DFT results

At the HSEsol+SOC level, GeSi3 [I-42d] shows a calculated smallest valence-to-conduction band gap at the same k-point of 1.087 eV.

According to PET-OMat-S (machine-learned potential), Ca3ScNBiSb [C2/c] has a vt (polycrystal) of 2.625 km/s and an elastic-constant Debye temperature TD of 296.3 K.

At the PBEsol level, a neutral Bi vacancy in CaMn2Bi2 [P-3m1] (30-atom cell) (remark: doubtful: the moment doesn't fit the electron count, so bands are partly filled on this k-mesh) shows a net spin magnetization integrated over the cell of 0.628 μ_B and a largest local magnetic moment (spin contribution) of 4.023 μ_B.

According to r²SCAN, In2AuPd8 [C2/m, monoclinic] has a formation enthalpy of -0.36 eV per atom.